We ran harmonic transition-state theory on r²SCAN+rVV10//rev-vdW-DF2 on the reaction Hf(N(CH3)2)4(NH3)* → Hf(N(CH3)2)3(NH3)* + N(CH3)2* on Hf/N-terminated HfN(100) (remark: the same calculation in rev-vdW-DF2 missed its lab check on barriers) and found that its log10 of the forward rate coefficient in s⁻¹ at 200 °C is 6.0, its log10 of the forward rate coefficient in s⁻¹ at 300 °C is 7.3, its log10 of the forward rate coefficient in s⁻¹ at 400 °C is 8.2 and its 300 °C reverse rate constant per site at unit coverages, log10(k/s⁻¹) is -0.3.
When an O atom (bonded to 1 In and 3 Zn; 3.02 Å from the defect) at interstitial H (charge -1; as a hydroxyl; nearest metals Zn at 2.2 Å, In at 2.4 Å, In at 2.6 Å, Zn at 2.7 Å and Zn at 2.8 Å) in amorphous In-Ga-Zn oxide (In:Ga:Zn = 2:1:3) is calculated with LAK on r²SCAN geometries (remark: such values missed their lab check; a learned potential made the glass; it may ionize in a larger cell; metals trap two of the electrons, and in HSE06 such forms are almost never as stable as charge +1), the NQCC C_Q for ¹⁷O is 1.49 MHz.
When the first intermediate in the wet F⁻ etch of SiGe, cleaving the Si-Ge bond of the cluster model Si(GeH3)(OH)2-GeH3 in aqueous solution (no further explicit waters, etchant at 1 mol/L, associative path; at this point: adduct) is calculated with ωB97M-V/SMD//B3LYP-D4, the Wiberg bond index (WBI) for the Si-Ge bond to the departing group is 0.82, the IAO partial charge of the central Si is 1.35 e, the IAO partial charge of the leaving germanium atom is 0.08 e and the WBI of the newly formed Si–F bond is 0.43.
When an O atom (bonded to 2 Ga and 1 Zn at 1.89 to 1.97 Å) in amorphous Ga-Zn oxide (Ga:Zn = 1:2) (defect-free, quenched sample 5) is calculated with LAK on r²SCAN geometries (remark: such values missed their lab check; a learned potential made the glass), the NQCC C_Q for ¹⁷O is 3.87 MHz.
When polar orthorhombic Hf0.5Zr0.5O2 with Ce substituting for 12.5% of the cations ((001) film, +2% biaxial strain, Hf14Zr14Ce4O64 SQS cell, homogeneous polarization switching with polar and spacer layers interchanged) is calculated with r2SCAN meta-GGA (remark: the same calculation in r2SCAN+rVV10 missed its lab check; real films switch at far lower fields), the intrinsic Ec from the steepest slope of the path (forward) is 13.4 MV/cm and the backward intrinsic coercive field (maximum-slope estimate from the switching path) is 17.3 MV/cm.
When a Ti atom (in Cl3Ti; bonded to 3 Cl, and to 3 Ir of the surface) of the adsorbed product of the step TiCl4 → TiCl3* + Cl* on clean Ir(111) (areal coverage of 0.98 per square nanometer) is calculated with r²SCAN on r²SCAN+rVV10 geometries (remark: the product may have lower forms), the ground-state Bader charge of Ti is 1.77 e, the Bader charge of Ti with the core hole (hole charge included) is 1.42 e and the number of electrons gained by the adsorbate on core-hole formation from Bader analysis, which overestimates the charge transfer is 1.19.
When the transition structure for the gas-phase insertion reaction between RhCl3 and SiHCl to give Rh(SiHCl2)Cl2 (singlet pathway, elementary step 2 of 2) is calculated with ωB97X-D3(BJ), the Rh-Cl bond length (bond that breaks during the reaction) is 2.95 Å, the Mayer bond order for the rhodium–chlorine bond that undergoes cleavage in the reaction is 0.19, the d(Rh–Si) for the bond formed by the reaction is 2.20 Å, the MBO of the Rh–Si bond that forms in the reaction is 1.08, the d(Si–Cl) for the bond formed by the reaction is 2.07 Å and the MBO of the Si–Cl bond that forms in the reaction is 1.07.
We ran r²SCAN+rVV10 on vacancy-compensated Ho-doped Pca2₁ ZrO2, Ho on 6.25% of cation sites and vacancies on 1.56% of O sites (no applied stress, random alloy modelled by one Zr30Ho2O63 SQS, single-domain, axis convention: 1 the longest axis, 3 parallel to P on the fluorite-referenced branch) (remark: not checked against measurements) and found that its piezoelectric stress coefficient e33 is -1.52 C/m², its piezoelectric stress coefficient e31 is -1.26 C/m², its piezoelectric stress coefficient e32 is -1.80 C/m², its piezoelectric stress coefficient e15 is -0.17 C/m² and its piezoelectric stress coefficient e24 is 0.71 C/m².
We ran r²SCAN+rVV10 on the reaction O-V(NMe2)3* → O-VH(NMe2)2* + MeN=CH2 (β-hydride elimination; following O-H* + V(NMe2)4 → O-V(NMe2)3* + HNMe2; the grafted V is bonded to one O of the surface) on α-cristobalite SiO2(101) surface with a single-silanol density of 4.9 nm⁻² (in-plane supercell area 1.63 nm²) (remark: not checked against measurements; the reference surface isn't in its lowest form) and found that its desorption energy E_des (gaseous product) is 0.91 eV.
We ran B3LYP-D4/C-PCM on H3O⁺-mediated Ge–Si bond hydrolysis in GeH3–SiH3 (SiGe cluster model) in aqueous solution (1 M etchant, +3 explicit H2O, direct reaction, no adduct formed) (remark: this method missed its lab check; ωB97M-V's barriers for Ge and SiGe are far above those from measured etch rates) and found that its free energy difference at 25 °C between the two points that fix the ωB97M-V barrier (upper minus lower) is 206.2 kJ mol⁻¹.
When α-In2Se3-type In2SSe2 QL, atomic order S-In-Se-In-Se (bottom first) (uniform polarization switching at frozen lattice from the bottom-fourfold, top-sixfold state, s is the path length over every atom, polar form with fourfold metal below) is calculated with r²SCAN+rVV10 (remark: not checked against measurements), the electrostatic potential step ΔV at path length s = 2.63 Å (upper minus lower vacuum) is 0.22 V, the electrostatic potential step ΔV at path length s = 3.04 Å (upper minus lower vacuum) is 0.72 V, the electrostatic potential step ΔV at path length s = 3.43 Å (upper minus lower vacuum) is 1.03 V, the electrostatic potential step ΔV at path length s = 3.81 Å (upper minus lower vacuum) is 1.28 V, the electrostatic potential step ΔV at path length s = 4.2 Å (upper minus lower vacuum) is 1.45 V and the electrostatic potential step ΔV at path length s = 4.58 Å (upper minus lower vacuum) is 1.54 V.
We ran binary-encounter-Bethe (BEB) theory on G0W0 levels//ωB97X-D3(BJ) on gaseous GeEtCl (name: chloro(ethyl)germanium) (remark: not checked against measurements) and found that its electron collisional ionisation rate coefficient in a Maxwellian plasma with kT_e = 2 eV is 4.6e-16 m³/s, its electron collisional ionisation rate coefficient in a Maxwellian plasma with kT_e = 3 eV is 3.5e-15 m³/s, its electron collisional ionisation rate coefficient in a Maxwellian plasma with kT_e = 5 eV is 2.1e-14 m³/s and its electron collisional ionisation rate coefficient in a Maxwellian plasma with kT_e = 10 eV is 1e-13 m³/s.
When the gas-phase reaction Be(OMe)2 → BeH(OMe) + HCHO is calculated with PBE0-D3(BJ) (remark: not checked against measurements; the saddle lies below the separated products), the single-step entropy of the transition state relative to the reactants at 298 K and 1 bar is -25 J/(mol K).
We ran DD-PBE0 on HSE06 geometries on an iridium interstitial (Ir_i) in monoclinic hafnium(IV) oxide (space group No. 14) (charge +2, spin 1/2, about Ci symmetry, nucleus: O with 3 Hf at 2.04 to 2.12 Å, 4.99 Å from the atom with the most spin, mean of 2 alike) and found that its isotropic hyperfine parameter a for ¹⁷O is -1.23 MHz, its uniaxial hyperfine constant b of the oxygen-17 nucleus (A∥ = a + 2b) is -0.71 MHz, its CQ(¹⁷O) is -0.77 MHz and its net spin within the atom's Voronoi cell is 0.004 electrons.
We ran r²SCAN+rVV10 on a surface Pd atom (bonded to 9 Pd, and to N of the adsorbate; 0.1 Å above the adsorbate-free surface's top heavy atom) beside reacted SiH(NMe2)3 (split into C6H18N3Si (on Pd) and H (on Pd)) on clean Pd(111) (areal coverage of 0.95 per square nanometer) (remark: other products may be lower) and found that its shortest Pd-Pd bond distance is 2.73 Å, its longest Pd-Pd bond distance is 2.86 Å and its Pd(surface)-N(adsorbate) bond distance is 2.22 Å.
When solid Pt(C8H8NO)2 (C8H8NO has SMILES CC([O-])=Cc1ccccn1) (molecular crystal, space group P21/c, 2 formula units per primitive cell, hypothetical packing copied from the Pd analogue) is calculated with rev-vdW-DF2 (remark: this method missed its lab check on differences between like compounds; probably too high, as the crystal has no thermal expansion or disorder), the sublimation entropy ΔS_sub at 298 K and 1 bar is 247 J/(mol K).